With AM05, we obtain for GaPTe₂ [R3̄m] a near-Fermi-level density of states (DOS, window half-width ≈ 0.2 eV) of 0.247 states/eV per atom and a Fermi velocity averaged over the Fermi surface of 5.865 10⁵ m/s.
Calculations on NbTaGe [I4mm] with r2SCAN yield an in-plane ρ0 × λ (⊥ c) of 16.71 10⁻¹⁶ Ω m² and a c-axis resistivity–mean free path product of 9.924 10⁻¹⁶ Ω m².
Calculations on RhFeHf₂ [P4/mmm] with PET-OMat-S (machine-learned potential) yield a cell volume per atom of 16 Å^3/atom.
With PBEsol, we obtain for HfSi2GeO8 [Cmm2] (at 3 GPa) (remark: without LO-TO splitting) a highest phonon wavenumber at q = 0 (without LO–TO splitting) of 897 cm-1.
Calculations on Y3Hf2ZrP6 [C2/m] with vdW-DF-cx yield a near-Fermi-level density of states (DOS, window half-width ≈ 0.4 eV) of 0.359 states/eV per atom.
Calculations on La₂SbSe [P4/mmm] with PBEsol yield a calculated electronic band gap of 0.0 eV.
With r²SCAN+D3(BJ), we obtain for Pt2BrCl5I2 [Cm] (remark: doubtful) a calculated electronic band gap of 0.6 eV.
With r²SCAN+D3(BJ)-ATM, we obtain for TaHf₃N₃ [R3m] a formation energy per atom of -1.4 eV/atom.
Calculations on AgLuSrSe₃ [Cmcm] with BEEF-vdW yield an effective mass of electrons of 0.63 mₑ.
With PBEsol, we obtain for InAlOs₂O₈ [P1̄] an alloy formation enthalpy from the P21/c parent compounds OsAlO₄ and OsInO₄ of 18.66 meV per atom, a Poisson's ratio (Voigt–Reuss–Hill average) of 0.311, a vL (polycrystal) of 6.530 km s⁻¹, a transverse elastic wave velocity in the polycrystal of 3.419 km s⁻¹ and an elastic-constant Debye temperature TD of 516.2 K.
With PBEsol, we obtain for AuZnCa₂N [P4/mmm] a C33 of 148.7 GPa, a C44 of 39.06 GPa, an unscreened plasma energy averaged over polarisation directions of 4.941 eV, a ħω_p,ab of 4.612 eV, an intraband plasma frequency ωp (E ∥ c) of 5.542 eV and a mean ρ0 × λ over crystal directions of 11.95 10⁻¹⁶ Ω m².
With r2SCAN, we obtain for ZnSiO₃ ilmenite (under uniaxial strain of -2.25% in the [11̄00] direction, other dimensions fixed) an energy relative to the unstrained structure of 6.719 meV per atom and a σ_uniaxial (tensile > 0) of -10.88 GPa.
With r2SCAN, we obtain for Zn₃Cd₄Se₇ [R3m] a formation energy per atom of -0.8 eV/atom.
With HSE06, we obtain for Ni₂TaSi₂ [I4/mmm] a formation energy per atom of -0.6 eV/atom.
With HSE06+D3(BJ), we obtain for Zr₂S₄Br₃Cl [P1] a calculated direct gap Eg,dir of 2.348 eV, a mh* (harmonic average over directions) of 1.536 mₑ, an arithmetic mean of the Voigt and Reuss shear moduli of 15.46 GPa, a Young's modulus (Voigt–Reuss–Hill average) of 38.75 GPa and a Poisson's ratio (Voigt–Reuss–Hill average) of 0.253.
With r2SCAN, we obtain for CoRh₂Mo₃ [P6̄m2] (at 4 GPa) a near-Fermi-level density of states (DOS, window half-width ≈ 0.2 eV) of 0.931 states/eV per atom, a spin polarization ratio near the Fermi energy of -5.03 % and a maximum local spin moment of 1.183 μB.
Calculations on AgScSe₂ [P4̄2₁m] with r2SCAN yield an elastic-constant Debye temperature TD of 268.1 K.
Calculations on SnV₂ [I4/mmm] (at 9 GPa) with rVV10 yield a softest optical mode frequency at q = 0 (negative if unstable) of 189.7 cm-1.
With PET-OMat-S (machine-learned potential), we obtain for Sr3Al2As3P [C2] (+1.2% uniaxial strain along [100]) an energy relative to the unstrained structure of 0.837 meV per atom and a σ_uniaxial (tensile > 0) of 0.823 GPa.
With rMS-RPBEl, we obtain for In₂B₂PSb₃ [P3m1] a near-Fermi-level density of states (DOS, window half-width ≈ 0.2 eV) of 0.173 states/eV per atom.
With r2SCAN, we obtain for PbZnSr₂Te₄ [P2/m] a formation energy per atom of -1.1 eV/atom.
Calculations on InLu₃C₂F₄ [Cm] with r²SCAN+D3(BJ) (remark: doubtful: it includes the strain energy of another functional's geometry) yield a formation energy per atom of -2.4 eV/atom.
With r²SCAN+SOC, we obtain for TaNbGe3As [Cm] a near-Fermi-level density of states (DOS, window half-width ≈ 0.2 eV) of 0.522 states/eV per atom.
Calculations on Ni₂RhTi [I4/mmm] with PBEsol yield a C12 of 194.1 GPa, a C13 of 176.9 GPa, a C33 of 300.1 GPa, a C44 of 137.9 GPa, a maximum local spin moment of 0.307 μB and a Poisson's ratio (Voigt–Reuss–Hill average) of 0.308.